1. BiIn2LaTe2S2 in P2/m: DFT (LDA) (remark: doubtful: it includes the strain energy of another functional's geometry) mixing energy relative to LaIn2BiTe4 and LaIn2BiS4 in the P2/m structure 31.76 meV per atom